hexagonal Ga2SeS in P-6m2, -1.5% biaxial strain in the (0001) plane | PBE+D3(BJ) | lowest optical phonon at the zone centre (negative if imaginary): 22.72 cm⁻¹
cubic calcium titanium trioxide in Pm-3m, at 1.5 GPa | LDA | lowest optical phonon at the zone centre (negative if imaginary): -144.3 cm⁻¹
BaBiO2Cl in Cmcm, +2% biaxial strain in the (001) plane, other dimensions held | LDA | lowest optical phonon at the zone centre (negative if imaginary): 72.18 cm⁻¹
tetragonal Pb2NaCsBr6 in P4/mmm | PBEsol | lowest optical phonon at the zone centre (negative if imaginary): -77.02 cm⁻¹
rhombohedral Ga5InP4 in R3m | SevenNet-0 (machine-learned potential) | lowest optical phonon at the zone centre (negative if imaginary): 33.78 cm⁻¹
trigonal Bi2SrO6 in P-31m, -3% uniaxial strain along [0001] | MACE-MPA-0 (machine-learned potential) | lowest optical phonon at the zone centre (negative if imaginary): 77.97 cm⁻¹
spinel zinc indate in Fd-3m | MACE-MPA-0 (machine-learned potential) | lowest optical phonon at the zone centre (negative if imaginary): 73.99 cm⁻¹
Ti2Sn3O10 in P42/mnm | MACE-MPA-0 (machine-learned potential) | lowest optical phonon at the zone centre (negative if imaginary): 74.35 cm⁻¹
monoclinic Al4As3Sb in Cm | GFN1-xTB (tight binding) | lowest optical phonon at the zone centre (negative if imaginary): -25.68 cm⁻¹
KTaO3 in Pm-3m, -1.2% biaxial strain in the (001) plane | PBEsol | lowest optical phonon at the zone centre (negative if imaginary): -73.37 cm⁻¹ | mean electronic relative permittivity: 5.491 | long-wavelength refractive index (mean over directions): 2.343 | birefringence (extraordinary less ordinary index): 0.010 [experiment: unstrained KTaO3 (Pm-3m): electronic permittivity 4.592, refractive index 2.2425 (at 589 nm)]
tetragonal CuIr2 in I4/mcm | MACE-MPA-0 (machine-learned potential) | lowest optical phonon at the zone centre (negative if imaginary): 64.23 cm⁻¹
orthorhombic SnSiO4 in Cmmm | rigid-ion Morse (force field) | lowest optical phonon at the zone centre (negative if imaginary): -217.1 cm⁻¹